Crystal, System, Method, Remark, Result
"breaking of the Si-O bond in a cluster model of SiO₂, Si(OSiH₃)F₂-OSiH₃, on reaction with F⁻ in the aqueous phase", "1 M etchant, 6 more waters treated explicitly, associative channel", ωB97M-V/SMD//B3LYP-D4, this method missed its lab check, "electronic energy change from the isolated reactants to intermediate 3 (adduct) -59.8 kJ/mol; electronic energy of TS4 (H transfer) relative to the separated reactants -48.9 kJ/mol; electronic energy of the adduct formed as the fourth intermediate, taking the reactants at infinite separation as zero -58.6 kJ/mol; electronic energy change from the separated reactants to the fifth transition state (silicon–oxygen bond cleavage) -51.7 kJ/mol; electronic energy of the product complex relative to the isolated reactants -82.7 kJ/mol"
Si-N bond scission by aqueous HF in SiF₃-NHSiH₃ (a model cluster for Si3N4), "etchant 1 mol dm⁻³, 1 additional explicit solvent water, associative mechanism", ωB97M-V/SMD//B3LYP-D4, this method missed its lab check, electronic energy change from the isolated reactants to intermediate 3 (adduct) -111.9 kJ/mol; electronic energy of the product complex relative to the isolated reactants -124.1 kJ/mol
B(NH₂)(OH)–NHB(NH₂)₂ cluster model of boron nitride with its B–N bond cleaved by HF in aqueous solution, "1 M etchant, 3 more waters treated explicitly, associative channel", ωB97M-V/SMD//B3LYP-D4, this method missed its lab check, electronic energy change from the isolated reactants to intermediate 3 (adduct) -64.0 kJ/mol; ΔE_elec of TS4 (B–N cleavage) vs. separated reactants -40.8 kJ/mol; electronic energy of the product complex relative to the isolated reactants -129.8 kJ/mol
"cleavage by HF with H₃PO₄ of the Si–N bond of Si(OSiH₃)₂(NH₂)–NHSiH₃, a silicon oxynitride cluster, in aqueous medium", associative route in 1 M pre-associated etchant with 3 extra explicit solvent waters, ωB97M-V/SMD//B3LYP-D4, this method missed its lab check, "electronic energy change from the isolated reactants to intermediate 3 (adduct) -175.8 kJ/mol; ΔE_elec of TS4 (Si–O cleavage) vs. separated reactants -113.7 kJ/mol; electronic energy of the adduct formed as the fourth intermediate, taking the reactants at infinite separation as zero -117.5 kJ/mol; electronic energy of the fifth transition state relative to the separated reactants (Si-O forms) -94.2 kJ/mol; electronic energy of the fifth intermediate (adduct) relative to the separated reactants -137.3 kJ/mol; electronic energy of the sixth transition state relative to the separated reactants (H transfer) -127.2 kJ/mol"
Si–N bond cleavage in the silicon nitride cluster model Si(NH₂)₂(OH)-NH₂ by HF with HCl in aqueous solution, associative route in 1 M pre-associated etchant with 3 extra explicit solvent waters, ωB97M-V/SMD//B3LYP-D4, this method missed its lab check, "electronic energy change from the isolated reactants to intermediate 3 (adduct) -189.8 kJ/mol; electronic energy of the fourth transition state relative to the separated reactants (Si-F forms) -171.0 kJ/mol; electronic energy of the adduct formed as the fourth intermediate, taking the reactants at infinite separation as zero -266.4 kJ/mol; electronic energy change from the separated reactants to the fifth transition state (silicon–nitrogen bond cleavage) -220.2 kJ/mol; electronic energy of the product complex relative to the isolated reactants -251.6 kJ/mol"